Calculated properties

## H-saturated Si(100)-2×1 (two H per dimer, one on each Si), reaction Si-H* + InMe2(dmp) → Si-InMe(dmp)* + CH4 (ligand exchange on a hydrogen-ended surface; dmp = 3-dimethylaminopropyl), simulation box cross-sectional area: 1.18 nm2
RPBE//r²SCAN+rVV10 results
remark: not checked against measurements
activation energy from the adsorbed state: 1.35 eV
ΔE‡ relative to separated reactants: 1.76 eV
E_a,rev (from adsorbed products): 1.91 eV

## β-Si3N4 (0001) surface with NH2 and NH densities of 6.0 and 6.0 nm⁻², respectively, reaction N-SiH2(NHtBu)* + NH2 → N-SiH2(NH2)* + NHtBu (ligand's substitution by a radical; following N-H* + SiH2(NHtBu)2 → N-SiH2(NHtBu)* + tBuNH2; the grafted Si is bonded to one NH of the surface), slab model with a 1.50 nm² lateral cell
rev-vdW-DF2//r²SCAN+rVV10 results
remark: not checked against measurements; a barrierless path may exist
activation energy (largest minimum-to-saddle rise): 0.05 eV
apparent activation energy (TS relative to the separated reactants): -0.31 eV
activation energy of the reverse reaction starting from the adsorbed products: 0.32 eV
max(E_j − E_i) over all states i and later states j of the reaction path, including the desorbed state: 0.33 eV

## α-cristobalite SiO2(101) with 4.9 NH2 per nm², etch step (*O)3Si(NH2) + HF(g) → (*O)3SiF + NH3(g) (HF replacing NH2), simulation box with 1.63 nm² in-plane area
rev-vdW-DF2//r²SCAN+rVV10 results
remark: r2SCAN+rVV10 missed its lab check on barriers; the surface is metastable, as it has a lower form
activation energy from the adsorbed state: 0.86 eV
E(TS) − E(separated reactants): 0.21 eV
reverse barrier height measured from the adsorbed product state: 1.14 eV

## diamond (110) (H-terminated apart from the reacting site), reaction B(CH3)3(g) → B(CH3)2* + CH3* (dissociative adsorption) at two bonded surface atoms (bare C and bare C), slab model with a 1.07 nm² lateral cell
HSE06-D3(BJ)//r²SCAN+rVV10 results
remark: r2SCAN+rVV10 missed its lab check on barriers; a higher saddle may lie on the way
activation energy from the adsorbed state: 1.24 eV
apparent activation energy (TS relative to the separated reactants): 0.80 eV
E_a,rev: 1.70 eV
overall kinetic barrier (largest cumulative energy climb between any state and a later one): 1.24 eV

## (10-14) facet of CoCl2, ligand transfer Cl* + Al(CH3)3 → CH3* + AlCl(CH3)2, which hands CH3 to a top Co atom (originally bonded to 5 Cl), periodic surface cell, 1.49 nm² in area
RPBE//r²SCAN+rVV10 results
remark: r2SCAN+rVV10 missed its lab check on barriers; a higher saddle may lie on the way; a lower path may exist
activation energy from the adsorbed state: 0.66 eV
energy of the transition state relative to the isolated reactants: 0.85 eV
largest cumulative energy rise from any state to a later one on the reaction and desorption pathway: 0.85 eV

## (110)-oriented germanium in which every top surface atom carries one H atom, etch step (*Ge)(*GeH)2Ge• + SF4(g) → (*Ge)(*GeH)2GeF + SF3(g) (the dangling bond taking F from SF4), simulation box with 1.36 nm² in-plane area
r²SCAN+rVV10 results
remark: this method missed its lab check on barriers; semilocal DFT tends to lower or remove radicals' barriers
activation energy from the adsorbed state: 0.42 eV
E(TS) − E(separated reactants): -0.02 eV
reverse barrier height measured from the adsorbed product state: 1.10 eV
max(E_later − E_earlier) over all pairs of states on the reaction pathway, desorption included: 0.42 eV

## amorphous HfO2 with 6.7 OH/nm², reaction O-AlMe2* + H2O → O-AlMe(OH)* + CH4 (co-reactant's ligand exchange; following O-H* + AlMe3 → O-AlMe2* + CH4; the grafted Al is bonded to one O and one OH of the surface), slab model with a 1.19 nm² lateral cell
HSE06-D3(BJ)//r²SCAN+rVV10 results
remark: r2SCAN+rVV10 missed its lab check on barriers; a higher saddle may lie on the way; one patch of a glass that a learned potential made; the barrier may be largely the molecule's release from another site
activation energy (largest minimum-to-saddle rise): 0.92 eV
apparent activation energy (TS relative to the separated reactants): 0.22 eV
max(E_j − E_i) over all states i and later states j of the reaction path, including the desorbed state: 0.92 eV

## AlN(10-10) with all top-layer Al and N atoms singly terminated by OH and H, respectively, etch step *Al + *OH + HF(g) + H2O(g) → *Al-F + H2O(g) + H2O(g) (HF turning OH into H2O, with H2O as the proton's relay), simulation box with 0.93 nm² in-plane area
RPBE//r²SCAN+rVV10 results
remark: not checked against measurements; the surface is metastable, as it has a lower form
activation energy from the adsorbed state: 0.58 eV
E(TS) − E(separated reactants): 0.07 eV
reverse barrier height measured from the adsorbed product state: 0.52 eV
max(E_later − E_earlier) over all pairs of states on the reaction pathway, desorption included: 0.58 eV